Simulation summary

Formula & System & Method & Remark & Stable charge with the Fermi level at the VBM of β-Ga2O3 [e] & Stable charge with the Fermi level at the CBM of β-Ga2O3 [e] \\
\hline
O vacancy near the amorphous SiO2/β-Ga2O3(-201) interface & distance to interface 2 = 4.2 Å, in a-SiO2, Si coordination number 2 & DFT-HSE06 & one site in one model; shallow levels aren't counted & 2 & 0.00 \\